Calculated properties

Q: What does DFT (PBEsol) give for Sn at the In position (site 2 of 2) in tetragonal In2ZnSe4 (space group I-4) (1-in-10 doping, with -1% equibiaxial strain parallel to (001)) (remark: doubtful)?
A: The total spin moment m_s of the cell is 0.250 μ_B and the maximum site-projected spin moment is 0.035 μ_B.

Q: What does r2SCAN meta-GGA give for As at the S position (next to 2 Ga and 1 Ge) in monoclinic Ga4GeS8 (space group C2/m) (1/24 substitution)?
A: The total spin moment m_s of the cell is 1 μ_B and the maximum site-projected spin moment is 0.328 μ_B.